Computed values

RuCoNi in Pmm2, (010) surface, 12.5 Å film by r²SCAN → density of states within about 0.2 eV of the Fermi level 1.124 states/eV per atom, spin polarisation near the Fermi level -28.63 %, largest spin moment on one atom 2.008 μB
AlRh<sub>2</sub>Nb, thin (110)-oriented layer, thickness t ≈ 8 Å by HSE → density of states within about 0.2 eV of the Fermi level 0.640 states/eV per atom
hexagonal IrMgGe(10-10) in P-62m, t<sub>film</sub> = 17.1 Å by GGA-PBEsol → density of states within about 0.2 eV of the Fermi level 0.448 states/eV per atom
CuAuZr, thin (100)-oriented layer, thickness t ≈ 8 Å by WC → density of states within about 0.2 eV of the Fermi level 0.748 states/eV per atom
tetragonal CuAg<sub>3</sub>(110) in P4/mmm, t<sub>film</sub> = 8.0 Å by HSE (remark: doubtful) → density of states within about 0.2 eV of the Fermi level 0.300 states/eV per atom
YRhBi2 in P4/nmm, (100) surface, 9.0 Å film by BEEF-vdW → density of states within about 0.2 eV of the Fermi level 0.473 states/eV per atom
tetragonal CrNb<sub>2</sub>Ta<sub>2</sub>N<sub>5</sub>(110) in I4mm, t<sub>film</sub> = 6.5 Å by r2SCAN+rVV10 (remark: not the ground state; doubtful) → density of states within about 0.2 eV of the Fermi level 0.373 states/eV per atom
monoclinic Ti<sub>2</sub>ZrSe<sub>6</sub> in C2/m, two-dimensional crystal, 2 monolayers by DFT-LDA → density of states within about 0.2 eV of the Fermi level 0.243 states/eV per atom
Sn<sub>4</sub>AuCo, thin (10-10)-oriented layer, film thickness ~8 Å, {211}-oriented with respect to the parent cubic axes, Sb in place of the outermost Sn by r²SCAN (remark: doubtful: a label or description may not fit the structure that was computed) → density of states within about 0.2 eV of the Fermi level 0.497 states/eV per atom
tetragonal BiSc<sub>3</sub>Te<sub>2</sub>(110) in I4/mmm, t<sub>film</sub> = 8.8 Å by r²SCAN → density of states within about 0.2 eV of the Fermi level 0.516 states/eV per atom
tetragonal Rh<sub>2</sub>LaSbAs(100) in P4/nmm, t<sub>film</sub> = 8.8 Å by HSE → density of states within about 0.2 eV of the Fermi level 0.310 states/eV per atom
tetragonal ordered TiIn<sub>0.5</sub>Al<sub>0.5</sub>(110) in P4/mmm, t<sub>film</sub> = 8.1 Å by WC → density of states within about 0.2 eV of the Fermi level 1.073 states/eV per atom
Bi<sub>3</sub>Mn<sub>2</sub>, thin (0001)-oriented layer, approximately 9 Å thick, with Re on the outermost Mn sites by GGA-PBEsol → density of states within about 0.2 eV of the Fermi level 0.793 states/eV per atom, spin polarisation near the Fermi level -17.56 %, largest spin moment on one atom 3.156 μB
TiVCrMn in P4mm by SG4 → density of states within about 0.2 eV of the Fermi level 0.991 states/eV per atom, mean Fermi velocity 3.852 10⁵ m/s
monoclinic Al<sub>3</sub>Pd<sub>7</sub>(110) in C2/m, t<sub>film</sub> = 3.9 Å by HSE (remark: doubtful) → density of states within about 0.2 eV of the Fermi level 0.291 states/eV per atom
Rh5Pd in P4/mmm by HSE12s → density of states within about 0.2 eV of the Fermi level 0.952 states/eV per atom
CeCu2Si2 in I4/mmm, (100) surface, 8.1 Å film by MS-PBEl → density of states within about 0.2 eV of the Fermi level 1.448 states/eV per atom
RuNi3Al4 in P4/mmm by HSE → density of states within about 0.2 eV of the Fermi level 0.241 states/eV per atom
MgAuZn2 in I4/mmm, (100) surface, 8.1 Å film by vdW-DF2 (remark: doubtful) → density of states within about 0.2 eV of the Fermi level 0.325 states/eV per atom
tetragonal PuOF(100) in P4/nmm, t<sub>film</sub> = 3.9 Å by GGA-PBEsol (remark: doubtful) → density of states within about 0.2 eV of the Fermi level 1.859 states/eV per atom, spin polarisation near the Fermi level 100 %
AuTi, thin (100)-oriented layer, approximately 14 Å thick, with Pt on the outermost Au sites by HSE → density of states within about 0.2 eV of the Fermi level 0.524 states/eV per atom, spin polarisation near the Fermi level 15.29 %, largest spin moment on one atom 1.314 μB
orthorhombic CuIr<sub>2</sub>Sc<sub>3</sub> in Cmmm by vdW-DF3-opt2 → density of states within about 0.2 eV of the Fermi level 0.541 states/eV per atom
NbMo in Fd-3m, (311) surface, 7.7 Å film by HISS → density of states within about 0.2 eV of the Fermi level 0.754 states/eV per atom
monoclinic MnSbTe(001) in P2<sub>1</sub>/c, t<sub>film</sub> = 11.8 Å by BEEF-vdW → density of states within about 0.2 eV of the Fermi level 0.513 states/eV per atom, spin polarisation near the Fermi level -59.58 %, largest spin moment on one atom 2.808 μB
tetragonal Pt<sub>4</sub>Rh<sub>4</sub>Ru(100) in I4/mmm, t<sub>film</sub> = 8.2 Å by GGA-PBEsol → density of states within about 0.2 eV of the Fermi level 1.525 states/eV per atom
monoclinic MoW<sub>5</sub>(110) in C2/m, t<sub>film</sub> = 12.0 Å by GGA-PBEsol → density of states within about 0.2 eV of the Fermi level 0.725 states/eV per atom
tetragonal Zn<sub>2</sub>Rh<sub>3</sub>Mo(110) in P4/mmm, t<sub>film</sub> = 8.0 Å by HSE → density of states within about 0.2 eV of the Fermi level 0.417 states/eV per atom
monoclinic RhV(001) in P2/m, t<sub>film</sub> = 13.0 Å by GGA-PBEsol → density of states within about 0.2 eV of the Fermi level 1.005 states/eV per atom
BaMgAg in P4/nmm, (100) surface, 9.4 Å film by r²SCAN (remark: doubtful) → density of states within about 0.2 eV of the Fermi level 0.618 states/eV per atom
tetragonal CaBa<sub>8</sub>(100) in I4/mmm, t<sub>film</sub> = 12.8 Å by HSE12s (remark: doubtful: the cells may differ in a second way, such as a distortion that only some of them made, so their differences needn't come from the stated change) → density of states within about 0.2 eV of the Fermi level 1.532 states/eV per atom
Mg4ScZn5 in P4/mmm, (110) surface, 9.2 Å film by AM05 (remark: doubtful: the cells may differ in a second way, such as a distortion that only some of them made, so their differences needn't come from the stated change) → density of states within about 0.2 eV of the Fermi level 0.459 states/eV per atom
orthorhombic Sn<sub>4</sub>Ru(110) in Ccce, t<sub>film</sub> = 8.2 Å by r²SCAN (remark: doubtful: the cells may differ in a second way, such as a distortion that only some of them made, so their differences needn't come from the stated change) → density of states within about 0.2 eV of the Fermi level 0.637 states/eV per atom